Simulation summary

At the RPBE level, interstitial C at the asymmetric 33.6° grain boundary (-2 -13 5)/(-3 -3 2) (Σ33) in bcc Mo (site ranked 72 of 76 from the most stable by a learned potential, 0.72 solute atoms per nm²) (remark: not checked against measurements) shows a segregation energy from its most stable site in bulk Mo (negative if bound) of 0.02 eV.